First-principles data

ordered In0.2Al0.8P0.2As0.8 (010) in Cm, 8.1 Å thick film by LAK (remark: doubtful: it includes the strain energy of another functional's geometry) => surface energy γ 0.8 J/m2
CrFeCoGa in F-43m, (110) surface, 6.0 Å film by DFT-PBEsol (remark: doubtful) => surface energy γ 2.4 J/m2
VWPd4 (110) in P4/mmm, 7.7 Å thick film by PET-OMat-S (machine-learned potential) => surface energy γ 2.0 J/m2
ScV2Ga4 (101) in I4/mmm, 12.0 Å thick film by PET-OMAD-S (machine-learned potential) => surface energy γ 1.6 J/m2
NaCu4S4 (11-20) in P-3m1, 5.6 Å thick film by DFT (r2SCAN) => surface energy γ 0.5 J/m2
Cd5ZnS2Se4 in P31m, (10-10) surface, 18.9 Å film by MACE-MPA-0 (machine-learned potential) => surface energy γ 0.3 J/m2
Ta4PtNi (101) in P4/mcc, 3.9 Å thick film by BEEF-vdW (remark: doubtful: it includes the strain energy of another functional's geometry) => surface energy γ 2.6 J/m2
Ti3VCo4 in P4/mmm, (110) surface, 6.2 Å film by DFT-PBEsol => surface energy γ 2.1 J/m2
NiWO4 in P2/c, (110) surface, 7.1 Å film by MACE-MPA-0 (machine-learned potential) (remark: not the ground state) => surface energy γ 0.8 J/m2
MgMnF4 (001) in C2/c, 5.5 Å thick film by PET-OMat-S (machine-learned potential) => surface energy γ 0.6 J/m2
AuSn5Sb4 (100) in I4/mmm, 8.5 Å thick film by DFT-PBEsol => surface energy γ 0.4 J/m2
Ba2NbN3 (001) in C2/c, 6.6 Å thick film by r2SCAN+D3(BJ) (remark: doubtful: it includes the strain energy of another functional's geometry) => surface energy γ 0.9 J/m2